{"compound": "CdHg4Se3STe", "space_group": "C2221", "method": "PET-MAD-S 1.6 (machine-learned potential)", "heat of formation [eV/atom]": -0.33}
{"compound": "ZnSnSi2O6", "space_group": "R3", "method": "r2SCAN+rVV10", "volumetric mass density [g/cm³]": 4.438, "nearest-neighbor distance averaged over all atoms [Å]": 1.825, "cell parameter a [Å]": 4.747, "unit-cell edge length c [Å]": 19.34, "average distance from the Si site to its 6 nearest neighbors [Å]": 1.784}
{"compound": "TaLaMgBaO6", "space_group": "F-43m", "method": "r2SCAN", "theoretical E_gap [eV]": 3.74}
{"compound": "magnesium orthotitanate", "space_group": "Imma", "system": "pressure: 12 GPa", "method": "rigid-ion Morse (force field)", "cell volume per atom [Å³/atom]": 10.2}